DFT results

trigonal Cu3IrPt2 (P3m1) / AM05 / electronic density of states near the Fermi level (within about 0.4 eV): 0.821 states/eV per atom / spin polarization P close to the Fermi level: -2.22 % / highest spin moment of any atom: 0.301 μ_B
GaS (gallium monosulfide), 2D sheet, two layers, parallel, S over Ga / LDA+SOC / ionization potential (IP): 6.14 eV
Bi2MnTe4, 2D sheet, two layers, parallel, Te over a deeper Te / PBE+D3(BJ) / cell parameter a: 4.269 angstrom / ⟨d_NN⟩: 2.971 angstrom / out-of-plane distance between the outermost atoms: 24.33 angstrom / interlayer separation d (center to center): 13.50 angstrom
orthorhombic Al4AsP3 (Amm2) / PET-OMat-S (machine-learned potential) / G_Hill: 44.68 GPa / Young's modulus E in the Hill approximation: 112.8 GPa / highest zone-center phonon frequency of the computed cell: 417.9 cm^-1 / ν_H: 0.262 / empirical-model Hv: 6.746 GPa / aggregate compressional wave velocity V_P: 7.214 km/s
MoSe2 (molybdenum(IV) selenide), 2D sheet, two layers, turned 180°, Se over Se / HSE06@PBE / calculated E_g^dir: 2.180 eV
tetragonal Li2NbO7SrTa (P4/mmm), 2 + 2 superlattice / MACE-MPA-0+D3(BJ) (machine-learned potential) / G_Hill: 73.04 GPa / Young's modulus E in the Hill approximation: 181.8 GPa / ν_H: 0.244 / aggregate compressional wave velocity V_P: 6.212 km/s / isotropic aggregate V_S: 3.612 km/s / Θ_D (elastic): 520.5 K
monoclinic Se2SnZn (Pm) / DFT-PBEsol / average volume per atom: 25.7 Å^3/atom
InGaS2, sheet, two layers, turned 180°, S over In / DFT-HSE06 (remark: doubtful) / ionization potential (IP): 6.82 eV